formula & space group & case & theory & result \\
\hline
Nb$_3$MoSe$_8$ & #6 & - & DFT-PBEsol & logarithmic mean energy of the phonons that couple 12.3 meV; London penetration depth without defects 127 nm; coherence length without defects 11 nm; spread of the superconducting gap over the Fermi surface 124 %; product of λ and the phonons' mean square energy 317 meV² \\
BaMn$_2$(PO$_4$)$_2$ & #148 & temperature: 300, mass of: Ba, mass: 40.0 & Boltzmann equation in r2SCAN+U, with Ba's mass set to 40 & mean width of the phonons, as a share of their frequency, at 300 K by the Boltzmann equation in r2SCAN+U, with one element's mass changed 2.43 %; share of the lattice thermal conductivity that is tunnelling between modes at 300 K by the Boltzmann equation in r2SCAN+U, with one element's mass changed 11.73 %; share of the heat-carrying phonons' scattering that is by four-phonon collisions at 300 K by the Boltzmann equation in r2SCAN+U, with one element's mass changed 12.0 %; free path beyond which half of the heat is carried at 300 K by the Boltzmann equation in r2SCAN+U, with one element's mass changed 10.7 nm \\
Mg$_2$SnSiP$_4$ & #82 & - & a fit to the RPA's screening (on r2SCAN's bands) & inverse range of the screening 1.18 Å⁻¹ \\
LiMnVF$_6$ & #150 & - & r2SCAN+U, for one domain at 0 K & size of the longitudinal piezoelectric coefficient d along c 0.0 pC/N \\
Sr$_2$Mg$_2$Cd$_{15}$ & #166 & - & DFT-r2SCAN & bulk modulus 51 GPa \\
Si$_2$Se (010) surface & #63 & - & r2SCAN+rVV10 & ionization energy 4.8 eV \\
bismuth diselenide & #12 & - & r2SCAN+rVV10 & lattice thermal conductivity along a at 300 K by the Boltzmann equation in r2SCAN 1.13 W/(m K); lattice thermal conductivity along b at 300 K by the Boltzmann equation in r2SCAN 1.99 W/(m K); lattice thermal conductivity along c at 300 K by the Boltzmann equation in r2SCAN 0.80 W/(m K); free path beyond which half of the heat is carried at 300 K by the Boltzmann equation in r2SCAN 17.0 nm; mean lattice thermal conductivity with one isotope of each element at 300 K by the Boltzmann equation in r2SCAN 1.21 W/(m K); share of the heat-carrying phonons' scattering that is by four-phonon collisions at 300 K by the Boltzmann equation in r2SCAN 10.6 % \\
UCoSn (20-21) surface & #189 & - & DFT-r2SCAN & surface energy 1.2 J/m² \\
LiNiCoF6 & P42nm & - & r2SCAN+U & bulk modulus 91 GPa \\
GeAs4Te7 & P-3m1 & (10-13) surface & r2SCAN+D4 & surface energy 0.3 J/m² \\
Bi$_2$SbTe$_3$ & #164 & - & r2SCAN+rVV10 & formation energy -0.2 eV per atom \\
V$_5$C$_2$ & #12 & - & DFT-r2SCAN & width of the hyperbolic range of photon energy 0.00 eV; chroma C* 1; lightness L* 79; redness a* 1; yellowness b* 0.9; least plasma energy over polarisations 2.08 eV \\
chalcopyrite MgSiAs2 & I-42d & - & r2SCAN+rVV10 & lattice thermal conductivity along a at 300 K by the Boltzmann equation in r2SCAN 19.63 W/(m K); lattice thermal conductivity along b at 300 K by the Boltzmann equation in r2SCAN 19.63 W/(m K); lattice thermal conductivity along c at 300 K by the Boltzmann equation in r2SCAN 19.81 W/(m K); free path beyond which half of the heat is carried at 300 K by the Boltzmann equation in r2SCAN 217.2 nm; mean lattice thermal conductivity with one isotope of each element at 300 K by the Boltzmann equation in r2SCAN 19.91 W/(m K); share of the heat-carrying phonons' scattering that is by four-phonon collisions at 300 K by the Boltzmann equation in r2SCAN 11.0 % \\
TbCuAl & #189 & - & DFT-r2SCAN & bulk modulus 88 GPa \\
Y$_2$Ni$_2$In (211) surface & #127 & without spin polarization & DFT-r2SCAN & work function 3.5 eV \\
Na3BaGe3 & P63/m & - & DFT-r2SCAN & spread of the superconducting gap over the Fermi surface in r2SCAN, with any correction for spin-orbit coupling 53 %; London penetration depth without defects in r2SCAN, with any correction for spin-orbit coupling 137 nm; coherence length without defects in r2SCAN, with any correction for spin-orbit coupling 191 nm; product of λ and the phonons' mean square energy in r2SCAN, with any correction for spin-orbit coupling 108 meV²; logarithmic mean energy of the phonons that couple 12.1 meV \\
Hg$_3$GeO$_4$ & #1 & - & DFT-r2SCAN & volume 18 Å³ per atom \\
CaLaFeMoO$_6$ & #7 & - & r2SCAN+U & formation energy -2.7 eV per atom \\
Ga4GeSb2Te & I-42m & temperature: 300, mass of: Ga, mass: 27.0 & Boltzmann equation in r2SCAN+rVV10, with Ga's mass set to 27 & share of the lattice thermal conductivity that is tunnelling between modes at 300 K by the Boltzmann equation in r2SCAN, with one element's mass changed 0.56 %; share of the heat-carrying phonons' scattering that is by four-phonon collisions at 300 K by the Boltzmann equation in r2SCAN, with one element's mass changed 11.8 %; free path beyond which half of the heat is carried at 300 K by the Boltzmann equation in r2SCAN, with one element's mass changed 283.5 nm; lattice thermal conductivity along a at 300 K by the Boltzmann equation in r2SCAN, with one element's mass changed 23.27 W/(m K); lattice thermal conductivity along b at 300 K by the Boltzmann equation in r2SCAN, with one element's mass changed 23.27 W/(m K); lattice thermal conductivity along c at 300 K by the Boltzmann equation in r2SCAN, with one element's mass changed 20.33 W/(m K) \\
SnGe$_4$O$_9$ & #5 & - & DD-r2SCANH with spin-orbit coupling & computed band gap 5.7 eV \\
CrF3 & R-3c & - & r2SCAN, at 300 K with vibrations & volume at 300 K with vibrations by r2SCAN 11.96 Å³ per atom \\
Cu$_2$ZnSiTe$_3$S & #8 & - & r2SCANh & computed band gap 1.1 eV \\
KTaOBr$_4$ & #5 & - & DFT-r2SCAN & magnetic moment 0.0 μB per atom \\
PaVO$_5$ & #57 & - & DFT-HSE06 & computed least direct gap 3.19 eV; density 6.44 g/cm³; energy above competing phases 22 meV/atom \\